Simulation summary

HSE06 ΔSCF on r²SCAN+rVV10 geometries predicts that an O atom (in C3H9OSi; bonded to C and Si, and to Al of the surface) of reacted SiMe3(OMe) (split into C3H9OSi (on Al and O) and CH3 (on Al)) on bare, unpassivated (0001) surface of the α polymorph of Al2O3 (0.73 nm⁻² coverage) (remark: its lab check passed, but had no case like this; other products may be lower) has an O 1s binding energy (referenced to the vacuum level of the adsorbate-free surface, calibrated to one measured line) of 538.57 eV and an O 1s CLS relative to the substrate component of 3.34 eV.